bilayer of WSiGeN4 (N-Si-N-W-N-Ge-N from the bottom) sliding from AbBcBbA BaAcAaB to AbBcBbA CbBaBbC stacking, bottom-up stacking notation, uppercase anions by rev-vdW-DF2 (remark: not checked against measurements) → in-plane lattice constant held at the single-layer value 2.959 angstrom, change in the potential step ΔV = V(vacuum above) − V(vacuum below) 93.9 mV, switchable 2D polarisation (half the magnitude of the change in vertical dipole per unit area) 0.416 pC/m, peak interlayer shear stress (out of AbBcBbA BaAcAaB stacking) 1108 MPa
monoclinic HfO2, substitutional Zr impurity at the Hf site next to a substitutional Ta impurity at the Hf site, charge 0, spin 1/2, about C1 symmetry, nucleus: Hf with 7 O at 2.05 to 2.25 Å, 4.04 Å from the atom with the most spin by HSE06 → Voronoi atomic spin population ρ 0.005 electrons, atomic d spin population ρ_d (PAW sphere) 0.005 electrons
gaseous SeI4, name: selenium tetraiodide by G0W0@ωB97X-D3(BJ)//ωB97X-D3(BJ) (remark: not checked against measurements) → binding energy of the occupied level numbered 11 from the HOMO, degenerate sets counted once 20.5 eV, binding energy of the occupied level numbered 12 from the HOMO, degenerate sets counted once 21.1 eV, binding energy of the occupied level numbered 13 from the HOMO, degenerate sets counted once 22.5 eV, binding energy of the occupied level numbered 14 from the HOMO, degenerate sets counted once 25.6 eV
[Ga(H2O)6]³⁺(aq) + C5H8NO2⁻(aq) ⇌ [Ga(C5H8NO2)(H2O)4]²⁺(aq) + 2 H2O, ligand, in any protonation state: L-prolinate by LC-ωPBE-D3(BJ)/SMD//B3LYP-D4 with no outer waters (remark: the same calculation in ωB97M-V/SMD missed its lab check; the method's mean absolute error on like measurements is 10.4 log units) → log10 of the stability constant at 25 °C 23.4
amorphous InGaO_x (In/Ga = 3/1), O atom (bonded to 2 In and 1 Ga; 3.90 Å from the defect) at interstitial H (charge -1; as a hydroxyl; nearest metals Ga at 2.3 Å, Ga at 2.4 Å, In at 2.8 Å, In at 3.0 Å and In at 3.1 Å) by HSE06 on r2SCAN geometries (remark: such values missed their lab check; a learned potential made the glass; it may ionize in a larger cell; metals trap two of the electrons, and in HSE06 such forms are almost never as stable as charge +1) → ¹⁷O quadrupolar coupling constant C_Q 4.27 MHz
ZrO2(-111) (monoclinic, hydroxylated, bridging OH at 4.5 nm⁻²), surface Zr atom (bonded to 6 O and H; 1.6 Å below the adsorbate-free surface's top heavy atom; one of 2 alike) beside intact adsorbed SiH4, θ = 0.75 nm⁻² by HSE06 ΔSCF on r2SCAN+rVV10 geometries (remark: its lab check passed, but had no case like this; its calibration, in a metal, may not carry over; a bond of the surface opens; less sure for a transition metal in a compound) → Zr 3d5/2 binding energy (referenced to the vacuum level of the adsorbate-free surface, calibrated to one measured line) 186.07 eV
Ru2Al3 (space group I4/mmm), W migration by the vacancy mechanism, on Al's site, paired with a vacancy of Al, rich limits set by the pure elements or spontaneous vacancies, ignoring other compounds by PBEsol on r2SCAN geometries (remark: the same calculation in r2SCAN missed its lab check; diffusion in real samples may be far faster) → activation energy for diffusion including vacancy formation in the ruthenium-rich limit 3.36 eV, activation energy for diffusion including vacancy formation in the aluminum-rich limit 4.48 eV
Al2Te3 monolayer in the α-In2Se3 structural family, in a form with sixfold metals and the middle anion off-centre, on the polar form's lattice by r²SCAN (remark: not checked against measurements) → total energy minus that of the polar structure 175.62 meV per 5-atom cell
α-cristobalite SiO2(101) with 4.9 single Si-OH groups per nm², reaction O-Sc(C5H5)2* + O3 → O-Sc(C5H5)(C5H5O3)* (oxidant's insertion; following O-H* + ScCp3 → O-Sc(C5H5)2* + CpH; the grafted Sc is bonded to one O and one OH of the surface), 1.63 nm² supercell by rev-vdW-DF2//r2SCAN+rVV10 (remark: not checked against measurements; one determinant describes ozone poorly) → activation barrier from the adsorbed state 0.23 eV, TS energy vs. separated reactants -0.43 eV, reverse activation energy 0.61 eV
O vacancy with 2 N in place of 2 O beside it near the interface of amorphous SiO2 on β-Ga2O3(-201), β-Ga2O3, 1.0 Å from interface 1 by HSE06 (remark: one site in one model; a metastable level; this method missed its lab check) → (-1/-2) defect level above E_V of β-Ga2O3 4.06 eV
vitreous Nb2O5, reaction Nb-O + CH3OH → Nb-OCH3 + H-O of one molecule with one Nb-O bond, attack on the Nb of an NbO6 unit at one 2.05 Å bond chosen for a low saddle point, leaving O shared by 2 Nb with a bridging angle of 135° by r2SCAN+rVV10 (remark: not checked against measurements; a learned potential made the glass; the search is unsure in glasses with a metal) → pre-reactive complex energy relative to the separated reactants (free molecule and empty glass) -0.96 eV
orthorhombic (Pca2_1) Hf0.5Zr0.5O2(001) ferroelectric capacitor with W(110) electrodes at zero bias, N = 8 cation planes, ordered solid solution, bcc W coherently strained to the film, abrupt single-domain slab, P measured from cubic Fm-3m fluorite, one monolayer of Mo in place of the top electrode's first plane, polarized away from the top interface by PBEsol on r2SCAN+rVV10 geometries (remark: not checked against measurements) → ΔΦ_Bn at the top interface vs. the unmodified interface 0.06 eV
antipolar orthorhombic (Pbca) ZrO2 with Ga on 6.25% of the cation sites and compensating vacancies on 1.56% of the O sites, clamped to the polar phase's (001) plane at -3% biaxial strain, in its own lowest orientation, one quasi-random Zr30Ga2O63 cell by r2SCAN+rVV10 → cell volume divided by the number of cation sites 33.03 Å^3, (σ_xx + σ_yy)/2 with z along the plane normal, tensile positive -3.5 GPa
amorphous InZnO_x (In/Zn = 1/2), Zn atom (bonded to 5 O; to 6 O without the defect; 3.41 Å from the defect) at interstitial H (charge -1; as a hydroxyl; nearest metals Zn at 2.2 Å, Zn at 2.4 Å, Zn at 2.5 Å, Zn at 2.5 Å and Zn at 2.6 Å) by LAK on r2SCAN geometries (remark: such values missed their lab check; a learned potential made the glass; it may ionize in a larger cell; metals trap two of the electrons, and in HSE06 such forms are almost never as stable as charge +1; includes a lasting rearrangement of the glass) → ⁶⁷Zn C_Q 18.7 MHz
SiH2I2 adsorbed on Si-terminated MnP-type RhSi(011) (axes b < a < c) precovered with 15.2 F per nm², 1.58 nm² cell by rev-vdW-DF2 (remark: the surface itself rearranges; the layer rearranges into a lower form than its reference; an adsorbed state may be short-lived; the layer has a lower arrangement that the search missed; may include a further rebuilding of the surface; the layer is metastable) → adsorbate net charge from Bader charge analysis 0.16 e, adsorption-induced work function change -0.32 eV, upper end of the adsorbate's harmonic vibrational spectrum 2203 cm⁻¹
tetragonal TiSrO3 (space group #140), substitutional Cr impurity at the Ti site, M_tot = 1 μ_B at q = +1, M_tot = 2 μ_B at q = 0 by HSE06 (remark: depends on the cell's size; may include a distortion of the host itself; such values missed their lab check) → FWHM at 0 K of the luminescence from electron capture by a centre of charge +1 0.54 eV
β-phase PbF2(111), reaction Pb* + F* + HCOOH(g) → Pb(HCOO)* + HF(g) at a top Pb atom (originally bonded to 7 F), 1.35 nm² supercell by rev-vdW-DF2//r2SCAN+rVV10 (remark: not checked against measurements; may include a rearrangement of the surface) → energy of reaction for ligand uptake 0.50 eV
Pbcn-phase HfO2 with Ca and W substituting 6.25% and 6.25% of the cations, respectively, fully relaxed Hf28Ca2W2O64 supercell, one special quasi-random structure by r2SCAN+rVV10 → cell volume divided by the number of cation sites 36.55 Å^3
wurtzite AlN (space group P63mc), Au on Al's site, net spin 3 μB at charge +1 and 2 μB at charge 0 by HSE06 → (+1/0) level relative to the valence band maximum 1.17 eV, (+1/0) level's depth below the conduction band minimum 4.42 eV
4H-SiC (space group P63mc), Ru on Si's site, 4H polytype, charge -1, spin 1/2, on the hexagonal site of Si, about Cs symmetry by HSE06 → sum of C atomic spin populations 0.29 electrons, sum of Ru atomic spin populations 0.46 electrons, sum of Si atomic spin populations 0.25 electrons
gas-phase reaction Pt(CH3)2(CO)2 + HBr → Pt(CH3)Br(CO)2 + CH4 by transition-state theory with Eckart tunneling on CCSD(T)//ωB97X-D3(BJ) (remark: the same calculation in ωB97M-V missed its lab check on rates; its basis overbinds saddles with such heavy atoms, so the barrier is probably too low) → log10 k at 100 °C (high-pressure limit, k in cm³ molecule⁻¹ s⁻¹) -23.3, log10 k at 200 °C (high-pressure limit, k in cm³ molecule⁻¹ s⁻¹) -21.3, log10 k at 300 °C (high-pressure limit, k in cm³ molecule⁻¹ s⁻¹) -19.9, log10 k at 400 °C (high-pressure limit, k in cm³ molecule⁻¹ s⁻¹) -18.9
hydrogen interstitial (H_i) in a-In-Ga-Zn-O with In:Ga:Zn = 2:1:1, mean of the samples by DD-PBE0 + transition-state theory with r2SCAN prefactors (remark: a learned potential made the glass; the activation energy is too high, to judge by measurements) → log10 of the effective defect diffusivity in cm²/s at 100 °C, Fermi level at the conduction band minimum, including trapping at charge -1 -18.3, log10 of the effective defect diffusivity in cm²/s at 200 °C, Fermi level at the conduction band minimum, including trapping at charge -1 -14.7
tetragonal (P42/nmc) Hf0.5Zr0.5O2 with Zn on 6.25% of the cation sites and W on 6.25% of the cation sites, stress-free, one quasi-random Hf14Zr14Zn2W2O64 cell by LDA (remark: not checked against measurements; the tetragonal cell is distorted, and is tetragonal only on average; the cell is held, and may deform if free) → mean optical dielectric constant 5.47
substitutional Al on an In site near the amorphous Al2O3/amorphous In3GaZn2O8 interface, 5-coordinated site (all O) in amorphous In3GaZn2O8, 2.3 Å away from interface 1 by TASK (remark: one site in one model; one charge is only metastable; the glass itself may hold the carrier; involves a charge at which the stack's own anions bond to each other; the same calculation in HSE06 missed its lab check) → +2/+1 trap level above the valence band edge of amorphous In3GaZn2O8 -0.21 eV, +2/0 trap level above the valence band edge of amorphous In3GaZn2O8 -0.17 eV